First-principles data

1. AlLaB₂O₆ (space group R-3, no. 148): hybrid DFT (HSE06) computed band gap 7.21 eV
2. LiCaSeF (space group P4/nmm, no. 129): hybrid DFT (HSE06) computed band gap 4.01 eV
3. CoVGe₂ (space group P4/nmm, no. 129), (001) biaxial strain, ε∥ = +1%, ε⊥ = 0: DFT-PBEsol computed band gap 0.00 eV
4. In₂CuNaSe₄ (space group I-42m, no. 121), constrained to the AgCuIn₂Se₄ lattice: HSEsol computed band gap 1.05 eV